DFT results

alpha-quartz silicon(IV) oxide(0001) slab (space group P3₂21, #154), 9.1 Å film; r2SCAN; valence band maximum below the vacuum level: 8.7 eV [experimental value: SiO2 (amorphous): ionisation energy 9.4 eV]
monoclinic Al1 Ga2 In1 O6 (space group Cm, #8); PBE; conduction-band effective mass: 0.25 m_e
trigonal Ba1 O3 Sr2(10-10) slab (space group P-3m1, #164), 6.4 Å film; HSE06@PBE; calculated band gap E_g: 1.5 eV
trigonal Ga1 N2 Sc1 (space group P3m1, #156); HSE06; calculated band gap E_g: 3.3 eV
triclinic As1 Ga3 In3 P5 (space group P1, #1); HSE06@PBE; calculated band gap E_g: 1.2 eV
Sb₂S₃ (antimony(III) sulfide), 2D slab; HSE06@PBE; valence band maximum below the vacuum level: 5.6 eV
Nb1 Pd1 S6 Ta1, 2D slab; SevenNet-0 (machine-learned potential); mixing enthalpy ΔH_mix with respect to Ta₂PdS₆ and Nb₂PdS₆ in the same 2D structure: -1.126 meV atom⁻¹
monoclinic Se4 Ti1 Zr1 (space group P2/m, #10), 2D slab, 1 layer; r2SCAN+SOC (remark: doubtful: it includes the strain energy of another functional's geometry); enthalpy of formation: -1.4 eV atom⁻¹
rutile-type tungsten(IV) oxide(100) slab, 10.0 Å film; PBE; mean NN distance: 1.941 angstrom; slab thickness between the outermost nuclei: 10.07 angstrom; minimum nearest-neighbour distance: 1.879 angstrom
CdSiN2 (space group R3m), (11-20) surface, 9.4 Å film; SCAN; valence band maximum below the vacuum level: 5.1 eV
TaNbCoAl (space group F-43m), Mn substituting for Nb, 1 in 8; LAK; DOS near E_F (about ±0.4 eV): 0.562 states/eV per atom; near-E_F spin polarization: -13.67 %; net spin magnetisation per cell: 24.36 μB; largest local spin magnetic moment μ_spin: 1.697 μB
tetragonal As4 In5 Sb1 (space group I-4m2, #119); PBEsol (remark: without LO-TO splitting); ω_max(Γ): 217 cm-1